First-principles data

MACE-MPA-0 (machine-learned potential) run on RuSeTe [P213], Se_{Ru}⁰ defect, 24-atom cell, from the pure elements finished: formation enthalpy = 2.77 eV
PET-MAD-S 1.6+D3(BJ) (machine-learned potential) run on Sr2OPo [P4/nmm], (100) surface, 9.6 Å film finished: surface energy σ = 0.77 J m⁻²
PET-MAD-S 1.6 (machine-learned potential) run on Zr2AuB2 [Cmmm] finished: mean atomic volume = 14.2 A^3/atom
HSE06 run on TaMo, slab cut parallel to the (001) plane, about 11 Å thick ({110} on the underlying cubic axes), with Nb for the outermost Ta finished: D(E) averaged from about 0.2 eV below to about 0.2 eV above E_F = 0.624 states/eV per atom
r²SCAN run on CuRhF6 [P-31c], Cu_{i}⁰ defect, 48-atom cell finished: maximum host-atom displacement = 0.208 Å
optPBE-vdW run on MnAl4, slab cut parallel to the (110) plane, about 9 Å thick ({210} on the underlying cubic axes), with Ga for the outermost Al finished: work function φ = 4.54 eV
r2SCAN+rVV10 run on MnV2O4 [I41/amd], Ti substituting for V, 1 in 8 (remark: not the ground state) finished: spin polarization near E_F = 90.97 %, net spin magnetisation per cell = 35 μ_B, largest on-site spin moment = 4.167 μ_B
LDA run on AgCu2AsS4 [Pmn21] (remark: doubtful: it includes the strain energy of another functional's geometry) finished: ΔE_f = -0.21 eV/atom